Calculated properties

r²SCAN+rVV10 gives a free-standing (101) slab of polar orthorhombic (Pca21) Hf$_{0.5}$Zr$_{0.5}$O$_{2}$ with 8 cation layers (c is the polar axis, cation planes alternate between Hf and Zr, in-plane strain -3% (biaxial), nothing adsorbed) (remark: not checked against measurements; it may have no barrier to the lower form; only metastable) an average bond distance in metal layer 7 counting from the positively polarised surface of 2.094 angstrom and an average bond distance in metal layer 8 counting from the positively polarised surface of 2.061 angstrom.